Computed values

| compound | symmetry | case | functional | remark | result |
|---|---|---|---|---|---|
| CaCuF6 | R-3 | +0.8% biaxial strain in the (0001) plane | r2SCAN+D3(BJ)-ATM | - | spin polarization near the Fermi level 100 %; maximum site-projected spin moment 0.656 μB; E_strained − E_unstrained 0.319 meV/atom; mean in-plane normal stress in the tension-positive convention 0.327 GPa |
| Ga3NAs2 | I-4m2 | +0.5% biaxial strain in the (001) plane | PBEsol | without LO-TO splitting | ω_max(Γ) 429 1/cm |
| rhombohedral ordered Cd0.2Hg0.4Zn0.4Se | R3m | - | PBEsol | - | frequency of the lowest Γ-point optical mode (negative values denote imaginary frequencies) 18.83 1/cm |
| trigonal K3LuNb2O8 (potassium lutetium niobium oxide) | P-3m1 | - | SevenNet-0 (machine-learned potential) | - | volume per atom 18.1 Å³ per atom |
| TaNb2Mo3 | Cmmm | - | LDA (VWN) | - | density of states N(E) averaged over approximately EF ± 0.2 eV 0.666 states/eV per atom |
| HfZr2TiO8 | Pm | - | DSH | - | computed band-gap energy 7.21 eV |
| orthorhombic YNiB2 (yttrium nickel boride) | Amm2 | - | PET-OMat-S (machine-learned potential) | - | B0 126 GPa |
| orthorhombic ordered Ba0.75Ca0.25 | Cmmm | - | r2SCAN+SOC | - | volume per atom 58.9 Å³ per atom |
| orthorhombic intermetallic V3Cr2W7 | Immm | - | BEEF-vdW | - | density of states N(E) averaged over approximately EF ± 0.4 eV 0.544 states/eV per atom; formation energy referenced to the Fm-3m phases of VW3 and VCr3 33.05 meV/atom |
| rhombohedral ZnAlAsSe | R3m | under biaxial strain of -1% in the (0001) plane | evGW0@PBEsol | - | computed direct band gap 2.566 eV |
| tetragonal intermetallic MnRh2Al3 | P4/mmm | - | revTPSS | - | magnetic moment per atom 0.39 μ_B/atom |
| trigonal ordered TiMoS2.5Se1.5 | P3m1 | applied [11-20]–[1-100] shear of +2.25% | LDA | - | density of states N(E) averaged over approximately EF ± 0.4 eV 0.296 states/eV per atom; E_strained − E_unstrained 1.640 meV/atom; stress in shear 1.250 GPa |
| rhombohedral MgAl2B6 (magnesium aluminum boride) | R-3m | - | LDA | - | density of states N(E) averaged over approximately EF ± 0.4 eV 0.101 states/eV per atom; G_VRH 139.4 GPa; E_VRH 336.6 GPa; max. Γ phonon freq. (computed cell) 968.9 1/cm; formation energy referenced to the P6/mmm phases of AlB2 and MgB2 -38.24 meV/atom; Hill-averaged Poisson ratio 0.207 |
| cubic Ba2AlNbO6 (barium aluminum niobate) | Fm-3m | - | r2SCAN | without LO-TO splitting | ω_max(Γ) 761 1/cm |
| cubic Sc6Al2CN | Fm-3m | - | PBEsol | - | volume per atom 17.2 Å³ per atom |
| Al3PAsSb | C222 | - | HSE06 | - | volume per atom 24.0 Å³ per atom |